Simulation summary

Calculations on an O atom (bonded to 2 In and 1 Ga at 1.88 to 2.19 Å) in a-InGaZnO4 (low density, 4.75 g/cc) (defect-free, quenched sample 4) with DFT (r2SCAN) (remark: such values missed their lab check; a learned potential made the glass) yield a ¹⁷O quadrupole coupling constant (C_Q) of 4.73 MHz and an EFG asymmetry parameter η of 0.19.